Computed values

Ag on Pd(100), at 390 K and 100 ML/s by VASP (PBE) -> terrace barrier 0.474 eV, descent barrier 0.469 eV, log10 of the islands per cm² 12.81, seed left bare at 1 ML 17.2 %, atoms swapped into the seed 0.0 %
BaBe2Si2O7 [Pmn21] by r²SCAN -> density 4.01 g/cm³, energy above competing phases -43 meV/atom, cohesive energy 6.40 eV/atom [measured: BaBe2Si2O7 (barylite, Pna21): density = 4.038 g/cm³ (calculated from X-ray cell)]
Sn-doped Al36Ga12N48 under +1.5% strain by HSE (32% exact exchange) with Kumagai-Oba charge correction -> (+/−) depth 0.528 eV, correlation energy U -0.127 eV, optical ionisation energy 1.88 eV
SnAlCuTe4 [I-4, #82] by r2SCAN+rVV10 -> volume 31.0 Å³/atom